MoCl4 adsorbed on Mo(110) precovered with 10.7 NH per nm², 1.12 nm² cell by RPBE//rev-vdW-DF2 (remark: the same calculation in rev-vdW-DF2 missed its lab check on clean surfaces; an adsorbed state may be short-lived; it may split as it lands) -> adsorption energy relative to that on the clean surface (positive = destabilized) 2.81 eV
InN, iron interstitial (Fe_i), charge +2, 4 unpaired electrons, no free-carrier scattering, averaged over directions by r2SCAN + T-matrix and Boltzmann transport (remark: this method missed its lab check on dopants that give free carriers; the defect's scattering is probably a little low; leaves out scattering by the defect's spin or reorientation) -> lattice thermal conductivity κ_L (300 K, 1e17 defects/cm³) 117 W/(m K), κ_ph (T = 300 K, n_def = 1 × 10¹⁸ cm⁻³) 115 W/(m K), k_L (300 K, defect conc. 1e19 cm⁻³) 95.4 W/(m K), k_ph (300 K, defect conc. 1e20 cm⁻³) 52.1 W/(m K), phonon thermal conductivity at 300 K and a defect density of 1 × 10²¹ cm⁻³ 21.3 W/(m K)
substitutional S on the O site near the interface of amorphous Al2O3 on monolayer MoS2, 6.6 Å into the amorphous Al2O3 from interface 1, at a site bonded to 3 Al by HSE06+D3(BJ) (remark: one site in one model; includes a wider rearrangement of the stack; this method missed its lab check) -> E_t − E_V (+2/0, ML MoS2) 0.80 eV, E_C − ε(+2/0) for monolayer MoS2 1.32 eV, (+2/0) charge transition level above the VBM of amorphous Al2O3 1.63 eV, CTL (+2/0) depth below the a-Al2O3 CBM 3.80 eV
the second intermediate in the aqueous cleavage of the Si-Ge bond of Si(OH)-Ge at a corner of a ten-atom cage cut from silicon and capped with H, as on a (111) face, with Si elsewhere (a cluster model of SiGe) by F⁻, 3 further explicit waters, etchant at 1 mol/L, associative path; at this point: with the bond broken and a new group on the center by ωB97M-V/SMD//B3LYP-D4 -> WBI of the Si–Ge bond to the leaving group 0.26, IAO partial charge of the central Si 1.05 e, net atomic charge of the leaving Ge from IAO population analysis -0.33 e, WBI of the newly formed Si–F bond 0.51
inward transport of atomic fluorine at the PtSi (011) facet terminated by silicon, axes b < a < c, 1.3 F atoms/nm², from its most stable site up to 2.37 Å deep to that 2.37 to 4.73 Å deep by BEEF-vdW on rescaled rev-vdW-DF2 geometries (remark: not checked against measurements) -> overall activation barrier E_a (not ZPE-corrected) 1.82 eV
the reaction CH3NH* → CH3N* + H* on Si-terminated HfSi(210) (axes b < c < a) by r2SCAN+rVV10//rev-vdW-DF2 (remark: not checked against measurements) -> ΔE_rxn (species adsorbed separately) -0.66 eV
InP (space group F-43m), N_P at the In core of the 30° Shockley partial dislocation, Burgers vector 1/6⟨112⟩, line along ⟨110⟩, glide plane (111), core structure: glide set, with its core atoms paired along the line, one defect per 16.7 Å of line by HSE06 on r2SCAN geometries (remark: not checked against measurements) -> most stable charge state at the dislocation core with the Fermi level 65% of the way up the gap 0.00 e, equilibrium charge state q in the bulk for E_F = E_VBM + 65% of E_g 0.00 e
Al(C2H5)3 adsorbed on Al-terminated RuAl(100) precovered with 5.6 Cl per nm², 1.07 nm² cell by RPBE//rev-vdW-DF2 (remark: the same calculation in rev-vdW-DF2 missed its lab check on clean surfaces; the search may have missed a lower arrangement of the layer; it binds differently on the clean surface) -> adsorption energy relative to that on the clean surface (positive = destabilized) 0.18 eV
hydrogen interstitial in melt-quenched amorphous InGaZnO4 (3 K/ps), 168-atom sample no. 1, Fermi level at the conduction band minimum, against ½H2 by HSE06 (relaxed in HSE06) (remark: a learned potential made the glass; not checked against measurements) -> formation energy of the charge -1 defect at its most stable site, with only hydrides counted in the -1 state 0.77 eV
Mn-doped zinc-blende ZnO (33.3% of cations replaced), stress-free, one quasi-random Zn32Mn16O48 cell by r2SCAN+rVV10 (remark: an electronic state is unsure) -> CN_eff(Zn) 4.0, mean bond length around Zn 1.971 Å, CN_eff(Mn) 4.0, mean bond length around Mn 2.036 Å, CN_eff(O) 4.0, mean bond length around O 1.990 Å
GB diffusion of Zn in the Σ5 (310)[001] symmetric tilt GB of fcc Rh by RPBE (remark: the same calculation in r2SCAN missed its lab check) -> E_m(Zn_Rh–V_Rh) along [001] 0.88 eV, E_m(Zn_Rh–V_Rh) along [1-30] 0.88 eV, activation energy for migration of the Zn interstitial or interstitialcy along [001] 1.38 eV
α-quartz GeO2, yttrium–aluminum complex (YGe–AlGe), in its lowest form at each charge by HSEsol (remark: the pair may not be bound; not checked against measurements) -> relaxation volume ΔV_rel of the -2 charge state, Fermi energy at the valence band edge 17.8 Å³, relaxation volume of the defect with charge -2, electron chemical potential at the CBM 3.6 Å³, formation energy shift per percent of tensile biaxial (001) strain, q = -2, at E_F = E_V -82 meV/%, strain sensitivity of the defect formation energy under [100] uniaxial tensile stress, signed minimum over orientations (q = -2, Fermi level at VBM) -47 meV/%, upper limit over orientations of the formation energy vs. tensile strain slope, uniaxial stress along [100], charge -2, Fermi energy at the valence band edge 0 meV/%
clean (110)-oriented GaAs surface, reaction H2S(g) → SH* + H* (dissociative adsorption; SH goes to the Ga atom and H to the As atom) at two bonded surface atoms (bare Ga and bare As), 1.35 nm² cell by transition-state theory on HSE06-D3(BJ)//r2SCAN+rVV10 (remark: r2SCAN+rVV10 missed its lab check on barriers) -> decadic logarithm of the rate per available site in 1/s, from the gas phase over the barrier, at 1 Torr and 400 °C 1.5, decadic logarithm of the rate per available site in 1/s, from the gas phase over the barrier, at 1 Torr and 550 °C 1.7, decadic logarithm of the rate per available site in 1/s, from the gas phase over the barrier, at 1 Torr and 700 °C 1.9, base-10 logarithm of the rate constant (s⁻¹) at 400 °C, with the adsorbed state as the initial state 5.6, base-10 logarithm of the rate constant (s⁻¹) at 550 °C, with the adsorbed state as the initial state 6.9, base-10 logarithm of the rate constant (s⁻¹) at 700 °C, with the adsorbed state as the initial state 7.9
hydroxylated anatase TiO2(001), with 4.7 terminal OH per nm², band of the bend of OH bonded to Ti (mixed with the Ti-O stretch of OH bonded to Ti; the 2nd highest in wavenumber of 4 such; 2 modes per cell), 1.3 nm² cell by r2SCAN+rVV10 (remark: such values missed their lab check in r2SCAN+rVV10; the real surface's full reconstruction is left out) -> lowest harmonic normal-mode frequency within the band 864 cm-1, highest harmonic frequency in the band 890 cm-1
adsorbate-free Ge(100) with tilted dimers in a p(2×2) arrangement, band of the symmetric C-H stretch of CH3 bonded to N (the higher in wavenumber of 2 such; 2 modes per cell) at the reacting site after the step Hf(NEtMe)4 → Hf(NEtMe)3* + NEtMe*, 1.3 nm² cell by r2SCAN+rVV10 (remark: the product may have lower forms) -> lowest harmonic normal-mode frequency within the band 2976 cm-1, highest harmonic frequency in the band 2985 cm-1
LaCl3(10-10), reaction La* + 3 Cl* + iPrOH(g) → La vacancy + LaCl2(OiPr)(g) + HCl(g) at a top La atom (originally bonded to 8 Cl), 1.96 nm² cell by rev-vdW-DF2//r2SCAN+rVV10 (remark: r2SCAN+rVV10 missed its lab check on which materials etch) -> ΔE_overall per atom removed 4.83 eV
a shorted capacitor of tetragonal (P4mm) PbTiO3 (001) on SrO-ended SrRuO3(001) and under Al(001), 17 cation planes thick, ending in TiO2, cubic perovskite SrRuO3 and fcc Al strained to fit the film, abrupt single-domain model, polarized away from the top interface, reached by spontaneous reversal from the opposite polarity by TASK on r2SCAN+rVV10 geometries (remark: not checked against measurements; an electrode reconstructed; carriers spilled into the film in r2SCAN+rVV10, so barriers and fields reflect a pinned band edge, not the interface) -> E_z in the film (+z along the out-of-plane polarization) 0.1 MV/cm
a 2-atom Rh cluster on β-Si3N4(10-10) with 4.5 NH2 and 4.5 NH per nm², lowest flat-lying form by r2SCAN+rVV10 (remark: may include a change of the surface itself; an atom lies within the surface) -> distance to the nearest surface N atom 2.16 Å, overall charge state of the cluster from Bader charge analysis -0.25 e
CH3NH* → CH3* + NH* step on Al-terminated D0₂₃ ZrAl3(110) by harmonic transition-state theory on rev-vdW-DF2 (remark: this method missed its lab check on barriers) -> base-10 logarithm of the forward reaction rate constant in s⁻¹ at 200 °C -7.4, base-10 logarithm of the forward reaction rate constant in s⁻¹ at 300 °C -3.6, base-10 logarithm of the forward reaction rate constant in s⁻¹ at 400 °C -1.0, lg(k_rev/s⁻¹) at 300 °C, site-normalised, unit coverages -7.3
Al4Sb3As (space group P-43m), H on As's site, an ordered alloy by G0W0@r2SCAN + r2SCAN+rVV10 relaxation energies (remark: spin-orbit coupling matters here, and is left out; a charge may not be stable; not converged with the cell's size; not checked against measurements) -> E(0/-1) - E_VBM 1.29 eV, E(-1/-2) - E_VBM 1.25 eV
P on Si's site with added H near the interface of nitrided SiO2 on the polar faces of 4H-SiC, 5.8 Å into the 4H-SiC from interface 1, the Si face, (0001), of 4H-SiC against nitrided SiO2 by DFT-r2SCAN (remark: one site in one model; the passivant doesn't stay bonded at the defect; not checked against measurements) -> binding energy of H (positive for bound) referenced to the H interstitial 4.9 Å deep in 4H-SiC, E_F at the valence-band maximum of 4H-SiC -0.37 eV
α-Al2O3(0001) (hydroxylated, bridging OH: 15.3 nm⁻²), band of the Al-O stretch of OH bonded to two Al (one mode per cell) at the reacting site after the step O-H* + SiMe2(NMe2)2 → O-SiMe2(NMe2)* + HNMe2, 1.4 nm² cell by rev-vdW-DF2 (remark: such values missed their lab check in r2SCAN+rVV10; the product may have lower forms; less sure, as it couples to atoms that were held) -> harmonic vibrational frequency 644 cm-1
P atom inserted into amorphous Ta50C25N25, relaxed from the largest voids, mean over sites by DFT-r2SCAN (remark: a learned potential made the glass) -> Bader partial charge of phosphorus at the transition state of the lowest-activation-energy hop -0.61 e, atomic volume of P from Bader analysis, saddle point of the easiest hop 16.2 Å³, m_P at the transition state (TS) of the lowest-barrier hop 0 Bohr magnetons, shortest interatomic distance to P at the saddle point of the minimum-barrier jump 1.93 Å
RhSi (space group Pnma), Ar bound to the Si vacancy by r2SCAN+rVV10 on rescaled r2SCAN geometries (remark: not checked against measurements; the small cell strains the interstitial, raising its energy) -> log10 of the vacancy-to-host-atom ratio at which half of the argon is trapped at 100 °C -66.6, log10 of the vacancy-to-host-atom ratio at which half of the argon is trapped at 400 °C -37.1, log10 of the vacancy-to-host-atom ratio at which half of the argon is trapped at 800 °C -23.4
CHF3 bound to hydroxylated bixbyite-phase In2O3(111), areal density of bridging OH 3.4/nm², coverage 0.56 per nm², intact by RPBE-D3//r2SCAN+rVV10 (remark: not checked against measurements) -> adsorption energy, defined as E(adsorbate/surface) − E(surface) − E(free adsorbate) -0.41 eV
FeF3(01-12) (5-fold-coordinated site), reaction Fe* + 3 F* + 2 Al(CH3)3(g) → Fe vacancy + FeF(CH3)2(g) + 2 AlF(CH3)2(g) at a top Fe atom (originally bonded to 5 F), 1.33 nm² cell by r2SCAN+rVV10 (remark: this method missed its lab check on which materials etch) -> ΔE_overall per atom removed 3.11 eV
Cu(100) (clean surface), Si atom (in H8NSi3; bonded to 3 H and N, and to Cu of the surface) of reacted trisilylamine (split into H8NSi3 (on Cu) and H (on Cu)), coverage 0.99 per nm² by r2SCAN on r2SCAN+rVV10 geometries (remark: other products may be lower) -> initial-state Bader charge of Si (no core hole) 2.69 e, Si Bader charge (core-hole state, incl. hole charge) 1.76 e, change in adsorbate Bader electron population from the ground state to the core-hole state (overestimates electron transfer) 0.67
wurtzite AlN (space group P63mc), Hf on Al's site next to a vacancy of N, net spin 1 μB at charge +3 and 0 μB at charge +2 by DFT-r2SCAN (remark: the pair isn't bound at some charges; one charge would lose its carrier to a band; such values missed their lab check) -> photoluminescence linewidth at 0 K for recombination of a conduction-band electron with the defect in charge state +3 0.47 eV
bare zinc-blende ZnS(110), C atom (bonded to 3 H and N; one of 2 alike) of intact adsorbed SiMe3(NMe2), coverage 0.82 per nm² by r2SCAN ΔSCF on r2SCAN+rVV10 geometries (remark: its lab check passed, but had no case like this) -> C 1s binding energy (referenced to the vacuum level of the adsorbate-free surface, calibrated to one measured line) 290.94 eV
clean Au(100) surface after uptake of 8.9 I atoms/nm², removal of one surface atom as AuI(g), 1.34 nm² cell by r2SCAN+rVV10 (remark: not checked against measurements; a rebuilt layer, which a real surface needn't reach; an upper bound) -> lowest-energy removal cost among the sites examined, any ligands taken off the surface 2.13 eV
non-crystalline HfO2 layer over a non-crystalline InGaZnO4 underlayer, Ga atom (bonded to 4 O at 1.82 to 1.91 Å; 3.2 Å from the defect's centre; 4.0 Å into the amorphous InGaZnO4 from the interface) at an O vacancy (charge 0; 2.4 Å into the amorphous InGaZnO4 from the interface) in a stack by HSE06 ΔSCF (remark: atoms' shifts narrowly missed their lab check; one small model of the interface; includes a wider rearrangement of the stack; atoms move off their sites) -> Ga 2p CLS vs. mean BE inside defect-free a-InGaZnO4 0.15 eV
amorphous InGaZnO_x (In/Ga/Zn molar ratio 3/2/1), In atom (bonded to 5 O and 1 H; to 6 O without the defect; 2.02 Å from the defect) at an O vacancy holding one H (charge +1; as H on metal; the missing O was bonded to 1 In, 2 Ga and 1 Zn; nearest metals Ga at 1.9 Å, In at 2.4 Å, Zn at 2.5 Å, Ga at 2.6 Å and Ga at 3.5 Å) by HSE06 on r2SCAN geometries (remark: such values missed their lab check, which had only other elements; a learned potential made the glass) -> ¹¹⁵In C_Q 267 MHz